Simulation summary

Formula, Case, Theory, Remark, Quadrupole coupling C_Q of ⁷¹Ga [MHz]
amorphous InGaZnO4 (cooled at 3 K/ps), "Ga atom (bonded to 4 O; 3.54 Å from the defect) at an O vacancy holding one H (charge +1; as H on metal; the missing O was bonded to 1 In, 1 Ga and 2 Zn; nearest metals Ga at 1.9 Å, Zn at 2.1 Å, Zn at 2.5 Å, In at 2.6 Å and Ga at 3.5 Å)", HSE06 on r²SCAN geometries, such values missed their lab check; a learned potential made the glass, 11.4